First-principles data

optB88-vdW predicts that Mg$_2$Cd$_2$ZnTe$_5$ [Cm, #8] has a calculated largest energy gap near the Fermi level of 1.137 eV and a calculated E$_{LUMO}$ − E$_{HOMO}$ of 1.137 eV.
HSE06 gives silicon replacing arsenic (site 2 of 3) in Ga$_6$As$_5$Sb [Pmm2, #25] (1/20 substitution) a calculated largest energy gap near the Fermi level of 0.865 eV and a calculated E$_{LUMO}$ − E$_{HOMO}$ of 0.000 eV.